[r2SCAN] c-boron arsenide, As-on-B antisite next to a H interstitial defect, q = +1 (remark: such values missed their lab check; one k-point can split like atoms by about 0.3 eV): As 3d EB(defective) − EB(pristine) in the initial-state picture for an atom 0.5 Å from the defect centre = 0.32 eV, As 3d EB(defective) − EB(pristine) in the initial-state picture for an atom 2.0 Å from the defect centre = 0.89 eV, ΔEB(As 3d) relative to the perfect crystal (initial state, mean of 3 atoms 3.4 Å from the defect centre) = 0.21 eV, ΔEB(As 3d) relative to the perfect crystal (initial state, mean of 3 atoms 3.7 Å from the defect centre) = 0.92 eV
[r2SCAN] CuAu-type InGaAs2, Sn-for-In substitution next to a Ga monovacancy, -2 charge state, (001) monolayer superlattice of In and Ga planes approximating the largely random alloy (remark: such values missed their lab check; one k-point can split like atoms by about 0.3 eV): As 3d EB(defective) − EB(pristine) in the initial-state picture for an atom 4.5 Å from the defect centre = 0.02 eV
[r2SCAN] zinc-blende gallium(III) arsenide (F-43m, no. 216), As-on-Ga antisite next to a Cu-for-Ga substitution, q = 0 (remark: such values missed their lab check; one k-point can split like atoms by about 0.3 eV): As 3d EB(defective) − EB(pristine) in the initial-state picture for an atom 1.4 Å from the defect centre = 0.39 eV, As 3d EB(defective) − EB(pristine) in the initial-state picture for an atom 2.0 Å from the defect centre = 2.01 eV, ΔEB(As 3d) relative to the perfect crystal (initial state, mean of 2 atoms 3.1 Å from the defect centre) = -0.50 eV, ΔEB(As 3d) relative to the perfect crystal (initial state, mean of 2 atoms 3.2 Å from the defect centre) = 0.75 eV, As 3d EB(defective) − EB(pristine) in the initial-state picture for an atom 4.1 Å from the defect centre = -0.40 eV, As 3d EB(defective) − EB(pristine) in the initial-state picture for an atom 4.3 Å from the defect centre = 0.73 eV